First-principles data

We ran r2SCAN meta-GGA on an extra Co in BPSG doped at 3 B and 2 P per 14 Si (charge +1, mean over cells' lowest sites) (remark: this method missed its lab check; the glass is a bond-switching model) and found that its distance from Co to its nearest atom is 1.92 Å. We ran r2SCAN meta-GGA on an added cobalt atom in amorphous SiO2 of normal density made by bond switching (charge +1, mean over cells' lowest sites) (remark: this method missed its lab check; the glass is a bond-switching model) and found that its distance from Co to its nearest atom is 2.12 Å. We ran r2SCAN meta-GGA on an extra Co atom in amorphous MgSiO3 (charge +3, mean over cells' lowest sites) (remark: this method missed its lab check; a learned potential made the glass) and found that its distance from Co to its nearest atom is 1.90 Å.